{"compound": "CdZn5MgSe7", "space_group": "#8", "method": "DFT-r2SCAN", "electron band mass [m0]": 0.13}
{"compound": "NaAlSiO4", "space_group": "I-4", "method": "DFT-r2SCAN", "electron band mass [m0]": 0.49}
{"compound": "CuZnSr4O6", "space_group": "#12", "method": "TASK", "remark": "doubtful", "electron band mass [m0]": 3.06}
{"compound": "CsNO2", "space_group": "Imm2", "method": "GAM", "remark": "doubtful", "electron band mass [m0]": 3.55}
{"compound": "Rb2Cs2I3Br", "space_group": "#8", "method": "DFT-PBEsol", "electron band mass [m0]": 0.34}
{"compound": "Mg2NaCsSb2", "space_group": "#164", "method": "vdW-DF3-opt2", "electron band mass [m0]": 0.30}
{"compound": "Pb3HgSeTe3", "space_group": "Amm2", "method": "BLYP", "remark": "doubtful: it relaxed to a cell whose proportions differ from the given one's by over 8%", "electron band mass [m0]": 0.18}
{"compound": "VHfBr6", "space_group": "#162", "method": "r2SCAN+D3(BJ)", "electron band mass [m0]": 1.10}
{"compound": "HfZnIn2N4", "space_group": "#6", "method": "DFT-r2SCAN", "electron band mass [m0]": 0.19}
{"compound": "TiBaP2O8", "space_group": "#164", "method": "DFT-PBEsol", "electron band mass [m0]": 1.10}
{"compound": "BaAgAuSe2", "space_group": "Cmme", "method": "optPBE-vdW", "remark": "doubtful", "electron band mass [m0]": 0.32}
{"compound": "GaAlInP3", "space_group": "#9", "method": "optB88-vdW", "electron band mass [m0]": 0.11}